Simulation summary

When the CeHSe(001) surface (I4₁md) is calculated with r2SCAN (remark: may be polar), the specific surface energy is 0.96 J m-2. We ran r2SCAN on the Ca₃TbAlTi₃O₁₂(100) surface (Pc) and found that its specific surface energy is 1.42 J m-2. When the CoPd₅Si₂(001) surface (Pmc2₁) is calculated with r2SCAN, the specific surface energy is 1.66 J m-2. When the SiO₂(010) surface (C2/m) is calculated with r2SCAN+rVV10, the specific surface energy is 0.77 J m-2. In the lab, SiO2 (phase not stated) shows a mean surface energy of 0.287 J/m².